Calculated properties

compound; space group; system; theory; remark; result
Ti₈Ta; I4/mmm; (110) face, film thickness 12.2 Å; r2SCAN meta-GGA; -; density of states within about 0.2 eV of the Fermi level 1.912 states/eV per atom
RhPd; P3m1; (112̄0) face, film thickness 8.1 Å; r²SCAN+SOC; -; work function 4.64 eV
Ti₂In₅; -; (100)-oriented film, roughly 10 Å in thickness, outermost In sites occupied by Zn; HSE12s; doubtful; work function 3.77 eV
MgLa₂Al; Fm3̄m; (110) face, film thickness 10.8 Å; HSE12s; -; calculated band gap 0.00 eV
AgAuS₂; P2₁/c; neutral Va_{Ag}, 32-atom host supercell, chemical potentials taken from the elemental phases; DFT (PBEsol); -; formation energy 0.78 eV
AgAu₃Hg₄Se₃S; P1; -; HSE06 hybrid DFT; doubtful: it includes the strain energy of another functional's geometry; energy of mixing from AgAu3Hg4S4 and AgAu3Hg4Se4 in the P-1 structure 3.487 meV/atom
SrAg₂GaSi; I4mm; (100) face, film thickness 8.9 Å; vdW-DF2; -; calculated band gap 0.00 eV
Nb₂MoGa₂; P4/mbm; (101) face, film thickness 6.2 Å; r2SCAN meta-GGA; -; calculated band gap 0.00 eV
CoCuO3; R-3; Rh substituting for Co, 1 in 8; r²SCAN+rVV10; doubtful: the cells may be in different spin or electronic states, so their differences needn't come from the stated change; net spin moment of the cell 15.95 μB
Ti₃Ru₂Pt; P4/mmm; (110) face, film thickness 6.6 Å; r2SCAN meta-GGA; -; "mean distance to the nearest neighbour 2.581 Å; distance between the film's outermost nuclei 4.541 Å; shortest distance between two atoms 2.470 Å"
Ge₄S₂SeTe; Cc; Sb_{Te}, 1-in-4 replacement; r2SCAN meta-GGA; -; "calculated widest gap near the Fermi level 0.465 eV; calculated gap between filled and empty levels 0.000 eV"
AlGaTeSe₄; I4̄; -; r²SCAN+D3(BJ); doubtful; mean electron effective mass 0.28 electron masses